Computed values

monoclinic hafnium dioxide, Ag replacing Hf, in its lowest form at each charge by r2SCAN (remark: not checked against measurements) -> minimum principal component of the elastic dipole tensor, charge state -1, Fermi level at the valence band maximum (positive for expansion) 0.6 eV, middle of the three eigenvalues of the elastic dipole P, charge state q = -1, Fermi level pinned at the VBM, P > 0 for expansion 5.1 eV, highest elastic dipole principal value for the defect with charge -1, Fermi level at the top of the valence band (expansion positive) 10.9 eV
orthorhombic disilicon dinitride oxide [Cmc2_1, #36], interstitial B atom, in the lowest form on its migration path by HSE06 (remark: not checked against measurements) -> minimum principal component of the elastic dipole tensor, charge state -1, Fermi level at the valence band maximum (positive for expansion) 3.5 eV, middle of the three eigenvalues of the elastic dipole P, charge state q = -1, Fermi level pinned at the VBM, P > 0 for expansion 8.6 eV, highest elastic dipole principal value for the defect with charge -1, Fermi level at the top of the valence band (expansion positive) 21.2 eV